{"formula": "hydroxylated m-HfO2(-111) with 2.3 terminal and 2.3 bridging OH groups per nm²", "case": "band of the O-H stretch of OH bonded to Hf (one mode per cell) at the reacting site before the step OH* + EtSH → SEt* + H2O, in-plane cell area of 1.3 nm²", "xc": "r2SCAN+rVV10", "remark": "not checked against measurements", "out-of-plane IR intensity per cell [km/mol]": 13}
{"formula": "surface reaction CH3C(CH)NCHCHNC(CH3)CH3_ads → CH3C(CH)NCHCHNC(CH2)CH3_ads + H_ads on NiAl(110), Al/Ni termination", "xc": "harmonic transition-state theory on RPBE//rev-vdW-DF2", "decadic logarithm of the forward rate coefficient in s⁻¹ at 200 °C": 0.4, "decadic logarithm of the forward rate coefficient in s⁻¹ at 300 °C": 2.5, "decadic logarithm of the forward rate coefficient in s⁻¹ at 400 °C": 4.0, "lg(k_rev/s⁻¹) at 300 °C, site-normalised, unit coverages": 5.8}